First-principles data

crystal, symmetry, case, method, remark, E_f [eV per atom]
ZrGe2SiO8, C2, "C2 ordering, 50% unlike pairs", PW91, doubtful: it includes the strain energy of another functional's geometry, -2.32
NbCo2Ru, P4/mmm, -, r2SCAN, -, -0.05